First-principles data

The (10-10) surface plane of hexagonal HfSi in P63/mmc (12.8 Å film) was studied in DFT (PBEsol), where its mean distance to the nearest neighbour equals 2.664 Å, its distance between the film's outermost nuclei equals 11.49 Å and its shortest distance between two atoms equals 2.643 Å. The (10-11) surface of PtCu4 in R-3m (4.5 Å film) was studied in DFT (PBEsol), where its mean distance to the nearest neighbour equals 2.434 Å, its distance between the film's outermost nuclei equals 3.663 Å and its shortest distance between two atoms equals 2.389 Å. The (100) surface plane of tetragonal Hf2Ni2Al in P4/mbm (3.5 Å film) was studied in DFT (PBE), where its mean distance to the nearest neighbour equals 2.506 Å, its distance between the film's outermost nuclei equals 1.887 Å and its shortest distance between two atoms equals 2.478 Å. Within DFT (PBEsol), the (11-20) surface plane of rhombohedral MgZnO2 in R-3m (6.0 Å film) is found to have a mean distance to the nearest neighbour of 2.001 Å, a distance between the film's outermost nuclei of 4.438 Å and a shortest distance between two atoms of 1.985 Å. The (100) surface plane of orthorhombic CSi3 in Fmm2 (10.2 Å film) was studied in DFT (PBE), where its mean distance to the nearest neighbour equals 1.893 Å, its distance between the film's outermost nuclei equals 8.774 Å and its shortest distance between two atoms equals 1.807 Å. Within DFT (PBEsol), the (11-20) surface plane of rhombohedral ZnGePAs in R3m (5.9 Å film) is found to have a mean distance to the nearest neighbour of 2.315 Å, a distance between the film's outermost nuclei of 4.405 Å and a shortest distance between two atoms of 2.230 Å. A (001) surface slab of SnSb (about 9 Å thick, with Ga for the outermost Sn) was studied in DFT (PBEsol), where its mean distance to the nearest neighbour equals 2.857 Å, its height between the outermost atoms equals 5.898 Å and its distance from a replaced site to the nearest atom of the rest of the film equals 2.765 Å. The (11-20) surface plane of CuPt-ordered InGaP2 (4.0 Å film) was studied in DFT (PBEsol), where its mean distance to the nearest neighbour equals 2.343 Å, its distance between the film's outermost nuclei equals 2.654 Å and its shortest distance between two atoms equals 2.285 Å. Within DFT (PBEsol), the (010) surface plane of monoclinic BaPCl in Cc (4.7 Å film) is found to have a mean distance to the nearest neighbour of 2.521 Å, a distance between the film's outermost nuclei of 3.086 Å and a shortest distance between two atoms of 2.217 Å. Within DFT (PBE), the (001) surface plane of anatase-type ZrO2 (8.1 Å film) is found to have a mean distance to the nearest neighbour of 2.084 Å, a distance between the film's outermost nuclei of 6.401 Å and a shortest distance between two atoms of 2.078 Å. Within r2SCAN meta-GGA, the (0001) surface plane of trigonal SnO2 in P3221 (8.3 Å film) is found to have a mean distance to the nearest neighbour of 1.952 Å, a distance between the film's outermost nuclei of 6.099 Å and a shortest distance between two atoms of 1.919 Å. Within DFT (PBE), the (11-20) surface plane of hexagonal BaAl2P2 in P63/mmc (4.0 Å film) is found to have a mean distance to the nearest neighbour of 2.478 Å, a distance between the film's outermost nuclei of 2.758 Å and a shortest distance between two atoms of 2.313 Å.